Computed values

hexagonal GaNi2V [P63/mmc], neutral vacant gallium site (Va(Ga)), 32-atom cell by PBEsol => density of states within about 0.4 eV of the Fermi level 0.836 states/eV per atom
tetragonal HgSe2Zn(110) surface [I-42d], 8.3 Å film by HLE16 => ionization potential 7.18 eV
trigonal AgCu2Ru(11-20) surface [P3m1], 5.3 Å film by BEEF-vdW => net magnetic moment 0.00 μB per atom
monoclinic Al4N3P [Pm] by r2SCAN => lattice constant a 5.286 Å, lattice constant b 3.276 Å, lattice constant c 5.751 Å, density 3.017 g/cm³, mean distance to the nearest neighbour 1.944 Å, β of the conventional cell 90.52 °
monoclinic As4La2ScZr [P2/m], neutral vacant lanthanum site (VLa) (site 2 of 2), 32-atom cell by HISS => density of states within about 0.4 eV of the Fermi level 0.115 states/eV per atom
tetragonal FePd4Ru3Sc8 [I4/mmm] by SevenNet-0 (machine-learned potential) => bulk modulus 135 GPa
rhombohedral C2Nb3 [R-3c], neutral interstitial hydrogen atom (H(i)), 40-atom cell, C-rich by r2SCAN => formation energy -0.23 eV
Br2Zn, neutral vacant zinc site (VZn) in a sheet, 36-atom cell, Zn-rich by r2SCAN => formation energy 4.62 eV
hexagonal Ni3Rh [P63/mmc] by r2SCAN => formation energy 0.02 eV per atom
Nb3In [Pm-3n], Ti substituting for Nb, 1 in 24 by r2SCAN => lattice constant a 5.305 Å, mean distance from the doped site to its 14 nearest neighbours 3.087 Å, change in volume per atom -0.080 %
monoclinic CSi(010) surface [Cm], 4.4 Å film by WC (remark: doubtful: it includes the strain energy of another functional's geometry) => surface energy 1.29 J/m² [experimental value: CSi (hexagonal, P63mc): mean surface energy 3 J/m²]
tetragonal CaInMg(100) surface [P4/nmm], 4.4 Å film by MACE-MPA-0 (machine-learned potential) => surface energy 0.66 J/m²
tetragonal GeO8Ti3 [P-4m2], neutral vacant oxygen site (VO) (site 2 of 4), 48-atom cell by r2SCAN => mean outward shift of the defect site's first shell of neighbours 0.049 Å, largest shift of a host atom 0.138 Å
monoclinic CaLa2NSn [P2/m], substitutional arsenic impurity at the tin site (AsSn), 1 in 6 by PBEsol => density of states within about 0.4 eV of the Fermi level 0.520 states/eV per atom
tetragonal Ag4AuZn4(110) surface [I4/mmm], 6.2 Å film by PBEsol (remark: doubtful) => work function 4.43 eV
monoclinic Al3As4Ca4GaO4 [Cm] by PBEsol => formation energy -1.82 eV per atom
monoclinic Ga2N7Sc5(001) surface [C2/m], 13.7 Å film by PBEsol => electron affinity 2.67 eV
rhombohedral Ge2Se3 [R-3m] by r2SCAN+rVV10 => lattice constant a 3.714 Å, lattice constant c 27.80 Å
orthorhombic Si8Ta2TiZr [Amm2], neutral zirconium on the tantalum site (ZrTa), 36-atom cell, from the pure elements by HSE06 (remark: doubtful: it includes the strain energy of another functional's geometry) => formation energy -1.17 eV
trigonal InIr2O6 [P-31m] by SevenNet-l3i5 (machine-learned potential) (remark: doubtful: the cell's symmetry or starting geometry may have kept it from a lower structure) => formation energy -0.90 eV per atom
monoclinic Al16CuRhRu6 [C2/m] by vdW-DF-C09 (remark: doubtful: it includes the strain energy of another functional's geometry) => formation energy -0.56 eV per atom
hexagonal HfMo2N3 [P6322], neutral hafnium on the molybdenum site (HfMo) (site 2 of 2), 36-atom cell by r2SCAN => mean outward shift of the defect site's first shell of neighbours -0.005 Å, largest shift of a host atom 0.074 Å
monoclinic CHf4N7Zr4 [Cm], neutral vacant zirconium site (VZr) (site 2 of 4), 48-atom cell, from the pure elements by r2SCAN => formation energy 2.47 eV
tetragonal Ag2Ta3(110) surface [I4/mmm], 9.5 Å film by HSE06 => work function 4.64 eV